crystal  system  theory  remark  result
the reaction CH2N* → HCN* + H* on Ru/Si-terminated CsCl-type RuSi(110) precovered with 14.4 Si per nm²  0.97 nm² cell  harmonic transition-state theory on RPBE//rev-vdW-DF2  -  log10 of the forward rate constant in s⁻¹ (200 °C) -6.0; log10 of the forward rate constant in s⁻¹ (300 °C) -2.5; log10 of the forward rate constant in s⁻¹ (400 °C) -0.1
Si<sub>2</sub>H<sub>6</sub>(ad) → SiH<sub>3</sub>SiH<sub>2</sub>(ad) + H(ad) on NiSi(111) (Ni/Si-terminated) with dmap precoverage 1.9 nm⁻²  1.54 nm² cell, dmap: 1-dimethylamino-2-propoxide  harmonic transition-state theory on RPBE//rev-vdW-DF2  an adsorbed state may be short-lived; the layer has a lower arrangement that the search missed; the surface itself rearranges; the reactant is unbound in this method, so this means little  log10 of the forward rate constant in s⁻¹ (200 °C) 12.8; log10 of the forward rate constant in s⁻¹ (300 °C) 12.9; log10 of the forward rate constant in s⁻¹ (400 °C) 12.9
the reaction H2* → 2 H* on Al/Ni-terminated NiAl(110) precovered with 14.9 H per nm²  0.94 nm² cell  harmonic transition-state theory on r2SCAN+rVV10//rev-vdW-DF2  the same calculation in rev-vdW-DF2 missed its lab check on clean surfaces' barriers; DFT didn't follow the whole path  log10 of the forward rate constant in s⁻¹ (200 °C) 6.3; log10 of the forward rate constant in s⁻¹ (300 °C) 6.9; log10 of the forward rate constant in s⁻¹ (400 °C) 7.4; log10 of the reaction probability per collision from the gas (300 °C, if the layer doesn't block it) -3.9
conversion of the ring species cyclo[C(CC)CHCHCHCH]* to cyclo[C(CC)CCHCHCH]* with release of H* onto Al/Ru-terminated RuAl(110)  -  harmonic transition-state theory on r2SCAN+rVV10//rev-vdW-DF2  the same calculation in rev-vdW-DF2 missed its lab check on barriers; the slab's lower magnetic state isn't used  log10 of the forward rate constant in s⁻¹ (200 °C) 9.4; log10 of the forward rate constant in s⁻¹ (300 °C) 10.0; log10 of the forward rate constant in s⁻¹ (400 °C) 10.5; log10 of the backward rate constant in s⁻¹ (300 °C, per site at unit coverages) 7.6
reaction Hf(MeCp)2* → Hf(MeCp)* + (MeCp)* on Hf/N-terminated HfN(100)  -  harmonic transition-state theory on rev-vdW-DF2  this method missed its lab check on barriers; only an estimate, as no saddle converged  log10 of the forward rate constant in s⁻¹ (200 °C) 5.9; log10 of the forward rate constant in s⁻¹ (300 °C) 7.2; log10 of the forward rate constant in s⁻¹ (400 °C) 8.1; log10 of the backward rate constant in s⁻¹ (300 °C, per site at unit coverages) 7.8
Si<sub>2</sub>H<sub>6</sub>* + Cl* → SiH<sub>3</sub>SiH<sub>2</sub>* + HCl* at the Si-terminated (110) facet of Mo<sub>3</sub>Si with 8.9 Cl per nm² already preadsorbed  1.35 nm² cell  harmonic transition-state theory on r2SCAN+rVV10//rev-vdW-DF2  the same calculation in rev-vdW-DF2 missed its lab check on clean surfaces' barriers; an adsorbed state may be short-lived; the layer rearranges into a higher form than its reference, and a lower one may exist; the barrier may be too high, as the path starts above the reactants' lowest state; the surface itself rearranges  log10 of the forward rate constant in s⁻¹ (200 °C, per site at unit coverages) -8.0; log10 of the forward rate constant in s⁻¹ (300 °C, per site at unit coverages) -4.8; log10 of the forward rate constant in s⁻¹ (400 °C, per site at unit coverages) -2.5
the reaction SiHI3* → SiHI2* + I* on Si/Ti-terminated C54-TiSi2(131) (axes a < b < c)  -  harmonic transition-state theory on rev-vdW-DF2  this method missed its lab check on barriers; it probably has a faster way to split; further bonds break past the saddle  log10 of the forward rate constant in s⁻¹ (200 °C) 12.4; log10 of the forward rate constant in s⁻¹ (300 °C) 12.4; log10 of the forward rate constant in s⁻¹ (400 °C) 12.5; log10 of the backward rate constant in s⁻¹ (300 °C, per site at unit coverages) 3.5; log10 of the reaction probability per collision from the gas (300 °C) 0.0
elementary step *CHC → *C2 + *H on tetragonal-phase MoSi<sub>2</sub>(110) with mixed Mo/Si termination  -  harmonic transition-state theory on r2SCAN+rVV10//rev-vdW-DF2  the same calculation in rev-vdW-DF2 missed its lab check on barriers  log10 of the forward rate constant in s⁻¹ (200 °C) 3.1; log10 of the forward rate constant in s⁻¹ (300 °C) 4.9; log10 of the forward rate constant in s⁻¹ (400 °C) 6.2; log10 of the backward rate constant in s⁻¹ (300 °C, per site at unit coverages) 5.6
dissociation of adsorbed HI into adsorbed H and I on Ru(0001) with 6.9 preadsorbed CH<sub>3</sub> per nm²  1.02 nm² cell  harmonic transition-state theory on optB88-vdW//rev-vdW-DF2  the same calculation in rev-vdW-DF2 missed its lab check on clean surfaces' barriers; the saddle has no imaginary mode on a rigid slab; the saddle is mainly another motion than the bond's breaking  log10 of the forward rate constant in s⁻¹ (200 °C) 9.7; log10 of the forward rate constant in s⁻¹ (300 °C) 10.0; log10 of the forward rate constant in s⁻¹ (400 °C) 10.2; log10 of the backward rate constant in s⁻¹ (300 °C, per site at unit coverages) -7.0
CHNH* splitting into CH* and NH* on the (110) facet of D0₂₃-ZrAl<sub>3</sub>, Al-terminated  -  harmonic transition-state theory on RPBE//rev-vdW-DF2  -  log10 of the forward rate constant in s⁻¹ (200 °C) 5.4; log10 of the forward rate constant in s⁻¹ (300 °C) 6.8; log10 of the forward rate constant in s⁻¹ (400 °C) 7.8; log10 of the backward rate constant in s⁻¹ (300 °C, per site at unit coverages) -2.1
reaction Rh(acac)(cod)* + O* → Rh(acac)* + cyclo[CH(O)CH2CH2CHCHCH2CH2CH]* on Rh(211) precovered with 7.9 O per nm²  1.78 nm² cell, acac: acetylacetonate, cod: 1,5-cyclooctadiene  harmonic transition-state theory on optB88-vdW//rev-vdW-DF2  the same calculation in rev-vdW-DF2 missed its lab check on clean surfaces' barriers; the surface itself rearranges; the layer rearranges into a higher form than its reference, and a lower one may exist; the barrier may be too high, as the path starts above the reactants' lowest state; the barrier may be too low, as DFT didn't follow the whole path; a lower path may have been missed; DFT didn't follow the whole path; may be too fast, as any rise to the separated fragments isn't counted  log10 of the forward rate constant in s⁻¹ (200 °C, per site at unit coverages) -20.7; log10 of the forward rate constant in s⁻¹ (300 °C, per site at unit coverages) -14.7; log10 of the forward rate constant in s⁻¹ (400 °C, per site at unit coverages) -10.5
decomposition of adsorbed SiF to F and Si adatoms over cobalt/silicon-terminated CoSi<sub>2</sub>(110)  -  harmonic transition-state theory on RPBE//rev-vdW-DF2  -  log10 of the forward rate constant in s⁻¹ (200 °C) -4.7; log10 of the forward rate constant in s⁻¹ (300 °C) -1.6; log10 of the forward rate constant in s⁻¹ (400 °C) 0.6; log10 of the backward rate constant in s⁻¹ (300 °C, per site at unit coverages) 4.1
dissociation of adsorbed MoBr<sub>4</sub> into adsorbed MoBr<sub>3</sub> and Br on CO-precovered Mo(110) (10.7 CO per nm²)  1.12 nm² cell  harmonic transition-state theory on rev-vdW-DF2  this method missed its lab check on clean surfaces' barriers; it may split as it lands; a ligand has nearly left the adsorbed molecule; may be too fast, as any rise to the separated fragments isn't counted  log10 of the forward rate constant in s⁻¹ (200 °C) 8.8; log10 of the forward rate constant in s⁻¹ (300 °C) 9.4; log10 of the forward rate constant in s⁻¹ (400 °C) 9.9
reaction Cu(P(CH3)3)(acac)* → Cu(acac)* + P(CH3)3* on Al-terminated θ-CuAl2(001) precovered with 5.5 C2H5 per nm²  1.83 nm² cell, acac: acetylacetonate  harmonic transition-state theory on optB88-vdW//rev-vdW-DF2  the same calculation in rev-vdW-DF2 missed its lab check on clean surfaces' barriers; the surface itself rearranges; an adsorbed state may be short-lived; it may split as it lands; the layer rearranges into a higher form than its reference, and a lower one may exist; a lower path, on which other bonds change too, may exist; may be too fast, as any rise to the separated fragments isn't counted  log10 of the forward rate constant in s⁻¹ (200 °C) 1.8; log10 of the forward rate constant in s⁻¹ (300 °C) 3.0; log10 of the forward rate constant in s⁻¹ (400 °C) 3.9
the reaction N2H4* → 2 NH2* on Ir(211) precovered with 1.6 hfac per nm²  1.82 nm² cell, hfac: hexafluoroacetylacetonate  harmonic transition-state theory on RPBE//rev-vdW-DF2  -  log10 of the forward rate constant in s⁻¹ (200 °C) 11.3; log10 of the forward rate constant in s⁻¹ (300 °C) 11.7; log10 of the forward rate constant in s⁻¹ (400 °C) 12.0; log10 of the backward rate constant in s⁻¹ (300 °C, per site at unit coverages) -5.3
the reaction PF* → F* + P* on Pt(111)  -  harmonic transition-state theory on optB88-vdW//rev-vdW-DF2  the same calculation in rev-vdW-DF2 missed its lab check on barriers  log10 of the forward rate constant in s⁻¹ (200 °C) -0.1; log10 of the forward rate constant in s⁻¹ (300 °C) 2.2; log10 of the forward rate constant in s⁻¹ (400 °C) 3.8; log10 of the backward rate constant in s⁻¹ (300 °C, per site at unit coverages) 11.3
the reaction CH3CH(CH3)O* → CH3CHCH3* + O* on Si/Ti-terminated Ti5Si3(0001)  -  harmonic transition-state theory on RPBE//rev-vdW-DF2  the program warned about an electronic state  log10 of the forward rate constant in s⁻¹ (200 °C) 8.3; log10 of the forward rate constant in s⁻¹ (300 °C) 9.4; log10 of the forward rate constant in s⁻¹ (400 °C) 10.1
the reaction Si3H8* → SiH3SiHSiH3* + H* on Sc/Si-terminated ScSi(010) (axes c < a < b)  -  harmonic transition-state theory on RPBE//rev-vdW-DF2  it probably has a faster way to split  log10 of the forward rate constant in s⁻¹ (200 °C) 13.0; log10 of the forward rate constant in s⁻¹ (300 °C) 13.1; log10 of the forward rate constant in s⁻¹ (400 °C) 13.1; log10 of the backward rate constant in s⁻¹ (300 °C, per site at unit coverages) 8.8; log10 of the reaction probability per collision from the gas (300 °C) 0.0
Cl elimination from adsorbed SiH<sub>3</sub>Cl to adsorbed SiH<sub>3</sub> on Si-terminated NiSi<sub>2</sub>(111) already carrying 9.5 Cl/nm²  1.15 nm² cell  harmonic transition-state theory on RPBE//rev-vdW-DF2  the surface itself rearranges; the layer rearranges into a higher form than its reference, and a lower one may exist; the reactant is unbound in this method, so this means little  log10 of the forward rate constant in s⁻¹ (200 °C) -34.0; log10 of the forward rate constant in s⁻¹ (300 °C) -26.3; log10 of the forward rate constant in s⁻¹ (400 °C) -20.8
the reaction Al(dmap)(CH3)2* → Al(CH3)2* + dmap* on Al/Cu-terminated η2-CuAl(001) (axes b < c < a)  dmap: 1-dimethylamino-2-propoxide  harmonic transition-state theory on optB88-vdW//rev-vdW-DF2  the same calculation in rev-vdW-DF2 missed its lab check on barriers; the barrier may be too low, as DFT didn't follow the whole path  log10 of the forward rate constant in s⁻¹ (200 °C) 2.9; log10 of the forward rate constant in s⁻¹ (300 °C) 4.7; log10 of the forward rate constant in s⁻¹ (400 °C) 6.0; log10 of the backward rate constant in s⁻¹ (300 °C, per site at unit coverages) 6.0; log10 of the reaction probability per collision from the gas (300 °C) 0.0
the reaction Mo(HN(CH3)2)(N(CH3)2)2(NH2)* → Mo(N(CH3)2)2(NH2)* + HN(CH3)2* on Mo/N-terminated β-Mo2N(001)  -  harmonic transition-state theory on RPBE//rev-vdW-DF2  the program warned about an electronic state; only an estimate, as no saddle converged  log10 of the forward rate constant in s⁻¹ (200 °C) 8.3; log10 of the forward rate constant in s⁻¹ (300 °C) 9.2; log10 of the forward rate constant in s⁻¹ (400 °C) 9.9; log10 of the backward rate constant in s⁻¹ (300 °C, per site at unit coverages) -0.7
the reaction Ta(CH3O)4* → Ta(CH3O)3* + CH3O* on Al-terminated Al3Ta(110) precovered with 10.8 O per nm²  1.4 nm² cell  harmonic transition-state theory on RPBE//rev-vdW-DF2  the surface itself rearranges; the layer rearranges into a lower form than its reference; the layer has a lower arrangement that the search missed; the barrier may be too high, as the path starts above the reactants' lowest state; the saddle has no imaginary mode on a rigid slab; counts from the reactant's rearranged layer; the barrier may be too low, as DFT didn't follow the whole path  log10 of the forward rate constant in s⁻¹ (200 °C) 4.1; log10 of the forward rate constant in s⁻¹ (300 °C) 5.7; log10 of the forward rate constant in s⁻¹ (400 °C) 6.9
reaction NH* → H* + N* on Si-terminated HfSi(210) (axes b < c < a)  -  harmonic transition-state theory on optB88-vdW//rev-vdW-DF2  the same calculation in rev-vdW-DF2 missed its lab check on barriers  log10 of the forward rate constant in s⁻¹ (200 °C) -3.1; log10 of the forward rate constant in s⁻¹ (300 °C) -0.2; log10 of the forward rate constant in s⁻¹ (400 °C) 1.8; log10 of the backward rate constant in s⁻¹ (300 °C, per site at unit coverages) 2.0
the reaction SiH2I2* → SiHI2* + H* on Si-terminated TaSi2(10-12) precovered with 15.7 F per nm²  1.53 nm² cell  harmonic transition-state theory on RPBE//rev-vdW-DF2  the surface itself rearranges; it may split as it lands; the layer has a lower arrangement that the search missed; the layer rearranges into a lower form than its reference; the search may have missed a lower arrangement of the layer; may include a further rebuilding of the surface; the reactant is unbound in this method, so this means little  log10 of the forward rate constant in s⁻¹ (200 °C) -4.5; log10 of the forward rate constant in s⁻¹ (300 °C) -1.6; log10 of the forward rate constant in s⁻¹ (400 °C) 0.5
splitting of chemisorbed SiHBr<sub>2</sub> into adsorbed SiBr<sub>2</sub> and a hydrogen adatom on Si-terminated Mo<sub>5</sub>Si<sub>3</sub>(110)  -  harmonic transition-state theory on RPBE//rev-vdW-DF2  -  log10 of the forward rate constant in s⁻¹ (200 °C) 6.0; log10 of the forward rate constant in s⁻¹ (300 °C) 7.3; log10 of the forward rate constant in s⁻¹ (400 °C) 8.2; log10 of the backward rate constant in s⁻¹ (300 °C, per site at unit coverages) 5.8